DFT results

Calculations on the reaction O-SiHCl2* + OH → O-SiCl2* + H2O (hydrogen abstraction by a radical; following O-H* + SiHCl3 → O-SiHCl2* + HCl; the grafted Si is bonded to one O of the surface) on α-cristobalite SiO$_{2}$(101) surface with 4.9 single silanol groups/nm² (calculated in a cell of 1.63 square nanometers) with r2SCAN+rVV10 yield a change in the cell's outward dipole (after the step, with any gaseous product gone, from the surface before the step) of -0.03 e Å.
Calculations on a tungsten substitutional in diamond-cubic Ge (at the measured lattice, charge 0, spin 1, about Td symmetry, nucleus: W with 4 Ge at 2.48 Å, part of the defect and with the most spin) with DD-PBE0 on HSE06 geometries (remark: transition-metal guests' couplings missed their lab check; the orbital term is left out, and may be large; the isotropic part lacks core polarization) yield an axial ¹⁸³W hyperfine coupling b (A∥ = a + 2b) of 0.00 MHz.
With DD-RSH-CAM, we obtain for tantalum at the indium position in ordered In$_{0.25}$Al$_{0.75}$As in No. 215 (alloy with an ordered atomic arrangement) a highest stable charge of 2 e.
Calculations on N diffusing outward at the Mo/Si-terminated (110) surface of MoSi$_{2}$ in its tetragonal form (5.6 at./nm² of adsorbed N (3 per simulation cell), weakest-bound atom migrating from the deeper (2.15–4.3 Å) to the shallower (≤ 2.15 Å) subsurface region, most stable site in each, others as surface spectators) with rev-vdW-DF2 (remark: not checked against measurements) yield an overall barrier (without zero-point energy) of 0.64 eV, a zero-point correction to the barrier of -0.03 eV and a rate prefactor (300 °C) of 9.1e+12 s⁻¹.
Calculations on an In atom (bonded to 4 O; 3.94 Å from the defect) at an O vacancy with one H 3.2 Å away (charge -1; as H on metal; the missing O was bonded to 4 In; the metals nearest to the vacant site are In at 1.8 Å, In at 1.8 Å, In at 2.4 Å, In at 3.8 Å and In at 3.8 Å) in amorphous In-Ga oxide (In:Ga = 3:1) with r²SCAN (remark: not checked against measurements; a learned potential made the glass; metals trap two of the electrons, and in HSE06 such forms are almost never as stable as charge +1; without the cell's charged background, about 0.2 eV higher per unit of positive charge; with the core hole its sign may differ) yield an initial-state In 1s binding-energy shift (relative to its element's mean in the defect-free film) of 0.38 eV and an initial-state In 1s binding-energy shift (relative to the same atom without the defect) of 0.18 eV.
With HSE06 on r2SCAN geometries, we obtain for an O atom (of a hydroxyl; neighbours Ga at 1.98 Å (which has 5 O), In at 2.11 Å (4 O); H at 0.984 Å; 0.98 Å from the defect) at interstitial H (charge -1; as a hydroxyl; nearest metals Ga at 2.4 Å, In at 2.6 Å, Ga at 2.6 Å, Ga at 2.9 Å and In at 3.2 Å) in a-InGaO (In:Ga = 1:5) (remark: such values missed their lab check; a learned potential made the glass; metals trap two of the electrons, and in HSE06 such forms are almost never as stable as charge +1; includes a lasting rearrangement of the glass; the sign means little, as η is near 1) a quadrupole coupling C_Q of ¹⁷O of -5.37 MHz and a field-gradient asymmetry η of 0.98.
With GGA-PBEsol, we obtain for a single W adatom on Cu(111) with Mn in a quarter of its top layer (remark: functionals disagree on its spin; the added element's arrangement is assumed) a distance to the nearest Cu atom (at the easiest hop's saddle) of 2.32 Å, a height above the clean surface's outermost atom (at the easiest hop's saddle) of 1.56 Å, a Bader charge (at the easiest hop's saddle) of 0.16 e and a magnitude of its Hirshfeld spin moment (at the easiest hop's saddle) of 2.20 μB.
Calculations on CH$_{2}$CH$_{2}$OH* on Ru(0001) at an acac precoverage of 2.5 nm⁻² (1.59 nm² cell, acac: acetylacetonate) with RPBE//rev-vdW-DF2 (remark: the same calculation in rev-vdW-DF2 missed its lab check on clean surfaces; the clean surface's cell may differ in width) yield a change in adsorption energy from the clean surface (positive if weaker) of 0.29 eV.
With r²SCAN, we obtain for an O atom (bonded to 1 Ga and 3 Zn; 3.19 Å from the defect) at interstitial H (charge -1; as H on metal; nearest metals Zn at 1.8 Å, In at 2.0 Å, Zn at 2.6 Å, Ga at 2.8 Å and Ga at 2.9 Å) in amorphous indium gallium zinc oxide with an atomic ratio of In:Ga:Zn = 1:3:2 (remark: such values missed their lab check; a learned potential made the glass; usually not the lowest form at this charge) a quadrupole coupling C_Q of ¹⁷O of -2.14 MHz and a field-gradient asymmetry η of 0.75.
Calculations on an oxygen interstitial adjacent to lanthanum at the aluminum position in α-Al$_{2}$O$_{3}$ in No. 167 (ground-state structure at each charge state q) with HSE (remark: not checked against measurements) yield a relaxation volume (charge +1, Fermi level at the valence band top) of 27.0 Å³ and a relaxation volume (charge +1, Fermi level at the conduction band bottom) of 35.2 Å³.
Calculations on adsorbed SiH$_{2}$Cl$_{2}$ on clean TaC(100) (molecular adsorption, coverage 0.78 nm⁻²) with vdW-DF2 (remark: the same calculation in r2SCAN+rVV10 missed its lab check; at best metastable, as a reacted form is lower in r2SCAN+rVV10) yield an adsorption energy (negative if bound) of -1.11 eV.
Calculations on interstitial O near the a-ZrO$_{2}$/a-Al$_{2}$O$_{3}$ interface (4.4 Å into amorphous ZrO$_{2}$ from interface 2, bonded to 2 O + 1 Zr at charge +2 and to 3 Zr at charge -2) with HISS (remark: one site in one model; shallow levels aren't counted; includes a wider rearrangement of the stack; the defect moves or rebonds away from this site; its depth differs with its charge) yield a stable charge with the Fermi level at the VBM of amorphous ZrO2 of 2 e and a stable charge with the Fermi level at the CBM of amorphous ZrO2 of -2 e.
Calculations on gallium at the aluminum position adjacent to calcium at the aluminum position in w-AlN (charge +1, spin 1, about C1 symmetry, nucleus: N with 3 Al at 1.91 to 1.94 Å and 1 Ca at 2.23 Å, 3.75 Å from the atom with the most spin) with HSE yield an isotropic ¹⁴N hyperfine coupling a of 11.2 MHz, an axial ¹⁴N hyperfine coupling b (A∥ = a + 2b) of 17.9 MHz, a quadrupole coupling eQVzz/h of ¹⁴N of 5.24 MHz, a field-gradient asymmetry η of 0.02, a net spin on the atom (in its Voronoi cell) of 0.755 electrons and a net s spin on the atom (in its PAW sphere) of 0.018 electrons.
With HSE06-D3(BJ)//r2SCAN+rVV10 with a ωB97M-V cluster correction, we obtain for the etch step (*Si)3Si(OH) + HF(g) + HF(g) → (*Si)3SiF + HF(g) + H2O(g) (HF replacing OH, with a second HF as the proton's relay) on silicon (111) with a full monolayer of OH, one on each top-layer atom (computational cell spanning 1.15 nm² in the surface plane) (remark: not checked against measurements) a co-adsorption energy of both molecules before reaction (negative if bound) of -1.50 eV, a reaction energy (from the separated reactants to the separated products) of -0.30 eV, a reaction energy (from the separated reactants to the adsorbed products, before desorption) of -1.55 eV and a desorption energy of both gaseous products of 1.25 eV.
Calculations on interstitial H near the interface of amorphous Al2O3 on SnO(001) (depth 0.0 Å in SnO from interface 1, O-bonded (1) at charge +1, Sn-bonded (1) at charge -1) with HSE06+D3(BJ) (remark: one site in one model) yield a net spin moment (charge state -1) of 0.00 μB, a length of the H atom's shortest bond, to Sn (charge state -1) of 1.823 Å and an intrinsic atomic orbital (IAO) charge of the H atom (charge state -1) of -0.20 e.
Calculations on surface Al–CH$_{3}$CH(CH$_{2}$)CH$_{3}$ bond scission, Al(CH$_{3}$CH(CH$_{2}$)CH$_{3}$)2(CH$_{2}$CHCH$_{2}$)* → Al(CH$_{3}$CH(CH$_{2}$)CH$_{3}$)(CH$_{2}$CHCH$_{2}$)* + CH$_{3}$CH(CH$_{2}$)CH$_{3}$*, on the Al-terminated (100) surface of NiAl with harmonic transition-state theory on r2SCAN+rVV10//rev-vdW-DF2 (remark: the same calculation in rev-vdW-DF2 missed its lab check on barriers) yield a log10 of the forward rate constant in s⁻¹ (200 °C) of 6.2, a log10 of the forward rate constant in s⁻¹ (300 °C) of 7.3, a log10 of the forward rate constant in s⁻¹ (400 °C) of 8.0, a log10 of the backward rate constant in s⁻¹ (300 °C, per site at unit coverages) of 2.2 and a log10 of the reaction probability per collision from the gas (300 °C) of 0.0.
Calculations on the reaction Co(CH3N(CH3)CH2CHN(CH3)CH3)Cl* → CoCl* + CH3N(CH3)CH2CHN(CH3)CH3* on Co(0001) with harmonic transition-state theory on RPBE//rev-vdW-DF2 (remark: a lower minimum than the products' lies just after the saddle; an earlier saddle may be higher) yield a log10 of the backward rate constant in s⁻¹ (300 °C, per site at unit coverages) of 4.9.
With ωB97X-D3(BJ), we obtain for the gas-phase reaction Al(CH3CH(CH3)O)(CH3)2 + B(OH)(OSiH3)2 → Al(OB(OSiH3)2)(CH3)2 + CH3CH(CH3)OH (second reactant: a molecular model of boron's hydroxyl; surface modeled: silica) (remark: the new group bends back onto the metal, which a surface may not allow) a Al-O Mayer bond order (new bond in the first product) of 0.82.
Calculations on gaseous NbCl5(py)⁺ (doublet, cation of: pentachloro(pyridine)niobium) with ωB97X-D3(BJ) yield a highest Hirshfeld spin population on one Cl atom of 0.50 and a Hirshfeld spin population on the pyridine ligand of 0.00.
Calculations on silicon at the hafnium position adjacent to scandium at the hafnium position in monoclinic HfO$_{2}$ (charge -2, spin 1/2, about C1 symmetry, nucleus: Sc with 7 O at 2.05 to 2.31 Å, part of the defect, 2.88 Å from the atom with the most spin) with HSE (remark: not checked against measurements) yield a quadrupole coupling eQVzz/h of ⁴⁵Sc of -10.6 MHz and a field-gradient asymmetry η of 0.63.
With BEEF-vdW on rev-vdW-DF2 geometries, we obtain for an ordered monolayer of the aminosilane C15H35NOSi (O-H* + R-SiMe2(NMe2) → O-SiMe2R* + HNMe2, R = 11-hydroxyundecyl) on 4H-SiC(0001):OH, with a 1:1 ratio of OH to top-layer Si atoms (molecular coverage 2.04 nm⁻², 1 per periodic cell) (remark: not checked against measurements; on the hexagonally stacked one of this polytype's two terraces; the reference surface relaxed to a lower form) a reaction energy per molecule (from the uncoated surface and the gas, negative if favourable) of -0.69 eV.
With r2SCAN+rVV10//rev-vdW-DF2, we obtain for the reaction CH3CH2I* → C2H5* + I* on Mo(110) precovered with 8.9 Cl per nm² (1.12 nm² cell) (remark: the same calculation in rev-vdW-DF2 missed its lab check on clean surfaces' barriers; the layer rearranges into a higher form than its reference, and a lower one may exist; the barrier may be too high, as the path starts above the reactants' lowest state; the saddle is mainly another motion than the bond's breaking) a reverse activation barrier from the separately adsorbed products of 1.10 eV.
With ωB97X-D3(BJ), we obtain for gaseous Cr(CO)5(NCMe)⁻ (doublet, in loosely held pieces, anion of: (acetonitrile)pentacarbonylchromium) a zero-point energy of 2.393 eV.
Calculations on the reactant complex of the gas-phase ligand exchange Hf(N(CH3)2)3Cp + SiH2Cl2 → Hf(N(CH3)2)2CpCl + SiH2ClN(CH3)2 (spin-zero state) with ωB97M-V//ωB97X-D3(BJ) (remark: not checked against measurements) yield an enthalpy at 298 K relative to the separated reactants of -34.6 kJ/mol.